First-principles data

Task: estimate the transition-state theory with Eckart tunneling on PBE0-D3(BJ)//ωB97X-D3(BJ) result for the gas-phase reaction Hf(N(CH3)2)3Cp + Si(NH2)4 → Hf(N(CH3)2)3(NH2) + Si(NH2)3(cyclo[CHCHCHCHCH]) (second reactant: a molecular model of an amino group; surface modeled: silicon nitride) (remark: not checked against measurements; another of the model's groups binds in the highest saddle, which may lie too low).
Answer: log10 of the bimolecular rate constant in cm³/(molecule·s) at 100 °C (high-pressure limit) -28.0, log10 of the bimolecular rate constant in cm³/(molecule·s) at 200 °C (high-pressure limit) -25.8, log10 of the bimolecular rate constant in cm³/(molecule·s) at 300 °C (high-pressure limit) -24.3 and log10 of the bimolecular rate constant in cm³/(molecule·s) at 400 °C (high-pressure limit) -23.3